Calculated properties

clean Al(111), ordered monolayer of the phosphonic acid C8H19O3P (R-PO(OH)2 → RPO3* + H2, R = octyl), 4.15 molecules/nm², 2 per cell / BEEF-vdW on rev-vdW-DF2 geometries (remark: this kind of calculation missed its lab check; such changes were mostly too negative; a thicker slab binds a little more weakly) / work function shift ΔΦ on coating: -1.00 eV
hydrogen-terminated germanium (111) surface with a single hydrogen atom on every outermost germanium atom, ordered monolayer of the alkene C10H20 (Ge-H* + R-CH=CH2 → Ge-CH2CH2R*, R = octyl), 3.61 molecules/nm², 1 per cell / r2SCAN+rVV10 on rev-vdW-DF2 geometries (remark: this kind of calculation missed its lab check; such changes were mostly too negative) / Φ_coated − Φ_uncoated (step in E_vac at zero band bending): -0.71 eV